Calculated properties

## monolayer WSe2 with an adsorbed W_3 cluster, unreacted with the surface
GGA-PBEsol results
remark: the same calculation in r2SCAN+rVV10 missed its lab check
energy of the heaped or upright form less the flat-lying form: 0.01 eV

## monolayer MoS2 with an adsorbed Ru_4 cluster, unreacted with the surface
rev-vdW-DF2 results
remark: the same calculation in r2SCAN+rVV10 missed its lab check
energy of the heaped or upright form less the flat-lying form: -0.98 eV

## cluster of 3 Ir atoms on α-cristobalite SiO2(101) terminated by 2.4 OSi(CH3)3 and 2.4 OH groups per square nanometer, unreacted with the surface
r²SCAN+rVV10 results
remark: this method missed its lab check; may include a change of the surface itself; an atom lies within the surface; rests on an intact structure that is metastable against reacting with the surface
energy of the heaped or upright form less the flat-lying form: 0.22 eV

## a 2-atom Ta cluster on bare α-Al2O3(0001), unreacted with the surface
GGA-PBEsol results
remark: the same calculation in r2SCAN+rVV10 missed its lab check
energy of the heaped or upright form less the flat-lying form: 0.86 eV

## Mo_6 cluster on the clean Ti-terminated TiN(111) surface, unreacted with the surface
RPBE results
remark: the same calculation in r2SCAN+rVV10 missed its lab check; a larger cell may hold a lower, longer shape; the slab's magnetism may be an artefact
energy of the heaped or upright form less the flat-lying form: 0.97 eV